rev-vdW-DF2 gives CH$_{3}$NHCHCH$_{2}$ on Rh(111) (remark: this method missed its lab check) an adsorption energy E$_{ads}$ (negative = bound) of -1.99 eV and an E$_{form}$ (ref. CH$_{4}$(g), NH$_{3}$(g), H$_{2}$(g)) of 1.61 eV.